Calculated properties

When ZnInGaTe$_4$ (I$\bar{4}$, tetragonal) is calculated with MACE-MPA-0 (machine-learned potential), the ΔH$_f$ is -0.4 eV/atom.